Simulation summary

Hf5Cr [P4/mmm] was studied in PET-OMat-S (machine-learned potential), where its volume equals 20.6 Å³ per atom.
V2MoCr [Cmmm, no. 65] was studied in HISS (remark: doubtful: it relaxed to a cell whose proportions differ from the given one's by over 8%), where its density of states within about 0.4 eV of the Fermi level equals 0.650 states/eV per atom.
Ti2SiN [P6_3/mmc, no. 194] was studied in PBEsol, where its elastic constant C33 equals 376.3 GPa, its elastic constant C44 equals 165.8 GPa, its Poisson's ratio (Hill average) equals 0.238, its longitudinal speed of sound in a polycrystal equals 8.705 km/s, its transverse speed of sound in a polycrystal equals 5.102 km/s and its elastic Debye temperature equals 735.3 K.
zinc telluride (ZnTe) (+3% shear strain between [110] and [001]) was studied in r2SCAN, where its lowest optical phonon at the zone centre (negative if imaginary) equals 173.0 cm⁻¹, its mean electronic relative permittivity equals 7.862 and its long-wavelength refractive index (mean over directions) equals 2.804. As measured, unstrained ZnTe (cubic, F-43m) has a refractive index of 2.7 (at 10600 nm). As measured, unstrained ZnTe (zincblende, F-43m) has an electronic permittivity of 7.3.
LiHfRhGe [F-43m] was studied in PBEsol, where its shear modulus (Hill average) equals 71.50 GPa, its Young's modulus (Hill average) equals 185.5 GPa, its elastic constant C11 equals 207.5 GPa, its elastic constant C12 equals 125.2 GPa and its elastic constant C44 equals 103.5 GPa.
MnZn2CoSe4 [P-42m, no. 111] (-0.75% uniaxial strain along [001]) was studied in TM, where its net moment equals 1.00 μB per atom.
SnMoS4 [Cm, no. 8] (+1.5% biaxial strain in the (100) plane) was studied in r2SCAN+rVV10, where its volume equals 21.0 Å³ per atom.
ordered RbVBr2.5Cl0.5 [Amm2, no. 38] was studied in MACE-MPA-0 (machine-learned potential) (remark: not the ground state), where its highest zone-centre vibration of the computed cell equals 252.0 cm⁻¹ and its energy of mixing from RbVBr3 and RbVCl3 in the P63/mmc structure equals 1.372 meV/atom.
Within PBEsol, HfNiSi2 [P4/nmm, no. 129] is found to have a density of states within about 0.2 eV of the Fermi level of 0.593 states/eV per atom, a shear modulus (Hill average) of 94.53 GPa, a Young's modulus (Hill average) of 234.3 GPa, an elastic constant C11 of 258.2 GPa, an elastic constant C12 of 99.02 GPa and an elastic constant C13 of 107.7 GPa.
MgSc2SnN4 [I-42m] was studied in LDA, where its calculated band gap equals 2.11 eV.
Within PET-MAD-S 1.6+D3(BJ) (machine-learned potential), SrYAgSSe2 [Cmcm, no. 63] is found to have a bulk modulus of 54 GPa.
PtCu2Al [I-4m2, no. 119] (on the lattice of PtNi2Al) was studied in r2SCAN (remark: without LO-TO splitting), where its top optical phonon equals 323 cm⁻¹.